DFT results

r2SCAN+rVV10 gives As substituting for Se in γ-InSe (space group R3m, No. 160) (on the 3a site with 3 In neighbours at a mean 2.65 Å) an unpaired electron count at charge 0 of 1, an unpaired electron count at charge -1 of 0.0 and an As site-projected magnetic moment inside the PAW augmentation sphere, defect charge 0 of 0.09 μ_B.
DFT-r2SCAN gives Cu substituting for Ti in anatase (O2Ti) (remark: the spin is unsure) an unpaired electron count at charge +3 of 0.0, an unpaired electron count at charge +1 of 0.0, an unpaired electron count at charge -1 of 2, an unpaired electron count at charge -2 of 1 and an unpaired electron count at charge -3 of 0.0.
DFT-r2SCAN predicts that Cd substituting for Ga in GaN has an unpaired electron count at charge 0 of 1, an unpaired electron count at charge -1 of 0.0 and a Cd site-projected magnetic moment inside the PAW augmentation sphere, defect charge 0 of 0.04 μ_B.
DFT-r2SCAN gives Hf substituting for Ga in CuAu-ordered AlAs2Ga (space group P-4m2, No. 115) (an ordered alloy) an unpaired electron count at charge +1 of 0.0, an unpaired electron count at charge 0 of 1 and a Hf site-projected magnetic moment inside the PAW augmentation sphere, defect charge 0 of 0.44 μ_B.